DFT results

8-formula-unit CaTiO₃ perovskite supercell with 1 Bi substituted for Ca and 1 Sc for Ti, single SQS, zero stress, space group P1; r2SCAN+rVV10 (remark: not checked against measurements); effective coordination number of Bi: 7; largest displacement of Bi from its ideal site: 0.36 Å; mean bond length of Ti: 1.952 Å; shortest bond of Ti: 1.875 Å; effective coordination number of Ti: 5.8; largest displacement of Ti from its ideal site: 0.12 Å